Computed values

We ran LAK on r2SCAN geometries on an O atom (bonded to 3 In and 1 Zn; 3.22 Å from the defect) at interstitial H (charge +1; as a hydroxyl; nearest metals Ga at 2.5 Å, Ga at 2.5 Å, In at 2.7 Å, In at 2.7 Å and In at 3.0 Å) in amorphous InGaZnO₄ quenched at 3 K/ps (remark: such values missed their lab check; a learned potential made the glass; the sign means little, as η is near 1) and found that its C_Q(¹⁷O) is 2.42 MHz.